DFT results

Task: estimate the LC-ωPBE-D3(BJ)/SMD//B3LYP-D4 result for Si(OH)2F–OSiH3 + H2O (aqueous Si–O cleavage, SiO2 cluster model) (1 additional explicit water molecule(s), neat water, associative pathway) (remark: this method missed its lab check; the change with temperature is unreliable).
Answer: log10 of the Eyring rate per bond in s⁻¹ (80 °C, in pure water) -0.4 and log10 of the Eyring rate per bond in s⁻¹ (160 °C, in pure water) 0.4

Q: What does ωB97M-V//ωB97X-D3(BJ) give for gaseous Ta(O)Me (name: methyloxotantalum) (remark: not checked against measurements; spin-contaminated; lacks much of the ion's spin-orbit lowering)?
A: The adiabatic electron affinity is 1.25 eV.